Computed values

NaScBi2O6 [R3] by DFT-r2SCAN → a-axis length 5.604 angstrom, c-axis lattice parameter 15.48 angstrom
GeSi4C4Sn [#82], neutral silicon-on-tin antisite, simulation box of 40 atoms by MS0 → calculated widest gap in the density of states around EF 1.426 eV, calculated E_gap (HOMO-LUMO) 1.426 eV
HfTl2Se3 [#11], nanosheet, 2 layers thick by r²SCAN+rVV10 → conduction-band effective mass 0.52 m_e
Nb2CrRu3 [R-3m] by vdW-DF-C09 → average DOS within approximately ±0.4 eV of the Fermi level 1.048 states/eV per atom
RbBrF6 [#166], (11-20)-oriented surface, 11.7 Å thick layer by DFT (LDA) → ionization potential (IP) 8.43 eV
eta-Fe5Si3, substitutional nickel impurity at the silicon site, 1 out of 12 by HSEsol → average DOS within approximately ±0.4 eV of the Fermi level 0.255 states/eV per atom, spin polarization near the Fermi level -33.18 %, total magnetization of the cell 47.78 μB, maximum local spin moment 3.121 μB
La2NSeF [#12], (110)-oriented surface, 7.6 Å thick layer by DFT-r2SCAN (remark: doubtful: the cells may differ in a second way, such as a distortion that only some of them made, so their differences needn't come from the stated change) → E_surf 1.10 J m⁻²
Pd10ScLaGe4 [#12] by PET-MAD-S 1.6 (machine-learned potential) → B0 131 GPa
BiCu2Sr2Sb [#12] by DFT-r2SCAN → B0 50 GPa
Ga3V5 [#119] by HSEsol → average DOS within approximately ±0.4 eV of the Fermi level 0.436 states/eV per atom
AlIn5P2As4 [#8], neutral interstitial aluminum, simulation box of 36 atoms by DFT-PBEsol (remark: doubtful: it relaxed to a cell whose proportions differ from the given one's by over 8%) → calculated E_gap (HOMO-LUMO) 0.000 eV
InMg2SbN4 [#31] by PBEsol+D3 → calculated widest gap in the density of states around EF 1.151 eV, calculated E_gap (HOMO-LUMO) 1.151 eV
MgBaSi [#62], (010)-oriented surface, 9.5 Å thick layer by rMS-RPBEl → EA 2.27 eV
SnCa4Te5 [#139], substitutional strontium impurity at the calcium site (site 1 of 2), 12.5% Sr doping by DFT-r2SCAN → a-axis length 4.536 angstrom, c-axis lattice parameter 32.24 angstrom, average distance from the dopant site to its 6 nearest neighbors 3.240 angstrom, relative variation of the volume per atom 1.462 %
Fr2N2Br [C2/m] by DFT-r2SCAN → volume per atom 37.0 Å3/atom
Ni3Rh2 [#71], (001)-oriented surface, 6.4 Å thick layer by r²SCAN+rVV10 → E_surf 2.62 J m⁻²